Computed values

Calculations on the reaction OH(surface) + HCl(g) → Cl(surface) + H2O(g) on Ge(100)-(2×1), with one OH and one H on each dimer, and every OH on the same side of the row, after replacing 1.6 OH per nm² by Cl (1.28 nm² cell) with RPBE//r2SCAN+rVV10 (remark: r2SCAN+rVV10 missed its lab check on metals) yield a mean reaction energy (from zero up to this coverage) of -0.59 eV and a mean reaction energy (from 0.8 per nm² up to this coverage) of -0.62 eV.

Calculations on one Se atom on free-standing monolayer 1H-MoS2 with a double S vacancy spanning both faces at minimum separation with r2SCAN+rVV10 (remark: barely checked against measurements) yield a binding energy (at its deepest site, against the free atom, positive if bound) of 5.13 eV and an energy relative to an adatom on the pristine sheet (at its deepest site) of -3.62 eV.

Calculations on Rh on Ga's site in CuAu-I ordered InGaAs2 in P-4m2 (net spin 1 μB at charge +1 and 2 μB at charge 0) with DD-r2SCAN + one-dimensional multiphonon theory with HSE06 coupling (remark: the spin is unsure; other routes probably dominate; depends on where the coupling is taken; such values missed their lab check badly, and real capture can be far faster) yield a direct multiphonon capture cross-section at 300 K (electron capture at charge +1) of 5.9e-22 cm².

Calculations on cleavage through a sheet of Sn on Al sites in the (10-10) plane of AlN in P63mc (wurtzite structure, 1.62 Sn per nm² or 1 per 4 primitive cells of the plane, neutral cell, cut between atomic planes 1.79 Å apart, with Al and N outermost on both sides) with PBEsol on rescaled r2SCAN geometries (remark: not checked against measurements; may depend on the slab's thickness) yield a change in the relaxed work of separation per Sn atom (its segregation energy from the crystal to the new surface, negative if it embrittles) of -3.03 eV, a relative change in the relaxed work of separation (from the pure crystal's) of -16.6 % and a relaxed work of separation (both faces together) of 3.91 J/m².

Calculations on the band of the antisymmetric N-H stretch of weakly hydrogen-bonded NH2 bonded to two Mo (one mode per cell) at the reacting site after the step NH3 → NH2* + H* (NH3 dissociates at a bond to H) on θ_O = 0.5 ML on Mo(110), threefold hollow sites, (2×1) (slab model with a cell area of 1.1 nm²) with r2SCAN+rVV10 (remark: such values missed their lab check in r2SCAN+rVV10; the product may have lower forms) yield a harmonic wavenumber of 3471 cm-1 and a harmonic wavenumber with D in place of H of 2558 cm-1.

Calculations on S on O's site next to a vacancy of Si in alpha-quartz SiO2 in P3221 (charge -1, spin 1/2, about C1 symmetry, nucleus: O with 2 Si at 1.61 to 1.65 Å, 4.6 Å from the atom with the most spin) with DD-PBE0 on HSE06 geometries (remark: this charge is never the stable one) yield an isotropic ¹⁷O hyperfine coupling a of -3.38 MHz, an axial ¹⁷O hyperfine coupling b (A∥ = a + 2b) of -1.93 MHz, a quadrupole coupling eQVzz/h of ¹⁷O of -5.44 MHz and a net spin on the atom (in its Voronoi cell) of 0.010 electrons.

Calculations on the reaction Ni(tmeda)Cl2* + Al(C2H5)2* → Ni(tmeda)Cl* + Al(C2H5)2Cl* on Al-terminated NiAl(100) (tmeda: tetramethylethylenediamine) with optB88-vdW//rev-vdW-DF2 (remark: the same calculation in rev-vdW-DF2 missed its lab check; further bonds break past the saddle) yield an activation barrier from the separately adsorbed reactants of 0.28 eV.

With PW6B95-D3(BJ)//ωB97X-D3(BJ), we obtain for the product complex of the gas-phase protolysis Hf(CH3O)4 + HCOOH → Hf(CH3O)3(HCOO) + CH3OH (singlet) (remark: not checked against measurements) an enthalpy at 298 K relative to the separated reactants of -96.7 kJ/mol.